Calculations on the Na2CdSTe (11-20) surface (P3m1) (9.1 Å slab) with LDA yield a VBM depth below vacuum of 4.81 eV.

With PBEsol, we obtain for the Ga2SSeTe (010) surface (Cc) (10.3 Å slab) a VBM depth below vacuum of 5.23 eV.

With r2SCAN, we obtain for the PbSnS2 (010) surface (C2/m) (4.1 Å slab) a VBM depth below vacuum of 4.92 eV.

Calculations on an atomically thin sheet of MoSSe (Pmma) (1-layer-thick film) with LDA yield a VBM depth below vacuum of 5.97 eV.

Calculations on the (110) surface of Fr2NaAlCl6 (Fm-3m) (10.9 Å film) with PBEsol yield a VBM depth below vacuum of 6.50 eV.

With LAK, we obtain for the GaB4As5 (100) surface (Imm2) (5.2 Å slab) a VBM depth below vacuum of 5.52 eV.

With r²SCAN+D3(BJ)-ATM, we obtain for the BaTiO3 (001) surface (C2/m) (12.1 Å slab) a VBM depth below vacuum of 6.35 eV.

Calculations on the LiPoO2Br (001) surface (P21/m) (14.3 Å slab) with SG4 yield a VBM depth below vacuum of 5.65 eV.

Calculations on the (001) surface of Bi3GaO6 (P21/c) (12.2 Å film) with PBEsol (remark: doubtful: the cells may differ in a second way, such as a distortion that only some of them made, so their differences needn't come from the stated change) yield a VBM depth below vacuum of 4.69 eV.

Calculations on the PbAl2ZrO6 (11-20) surface (P-3m1) (3.4 Å slab) with PBEsol yield a VBM depth below vacuum of 5.17 eV.

Calculations on the (010) surface of Rb2Cd2OSe2 (C2/m) (8.5 Å film) with HISS yield a VBM depth below vacuum of 5.25 eV.

With TASK, we obtain for the Cs2CdAsH (010) surface (P21/m) (6.7 Å slab) a VBM depth below vacuum of 1.75 eV.